r2SCAN+rVV10 run on Ni adatom on freestanding pristine 1H-WSe2 monolayer, biaxially stretched by 2%, at the first-order saddle point of the penetration path finished: deformation energy of the sheet = 2.04 eV
r2SCAN+rVV10 run on Cs single atom + V_Se(top) in free-standing 1H-WSe2 monolayer, at the first-order saddle point of the penetration path finished: deformation energy of the sheet = 7.52 eV
r2SCAN+rVV10 run on one Re atom on free-standing monolayer h-BN with a six-atom hole (one ring) whose 6 rim atoms each carry one H, at the transition state for passing through (remark: the path didn't fully converge) finished: deformation energy of the sheet = 3.45 eV
r2SCAN+rVV10 run on one Ag atom on free-standing monolayer GaS with one S vacancy in the upper face, at the transition state for passing through finished: deformation energy of the sheet = 3.28 eV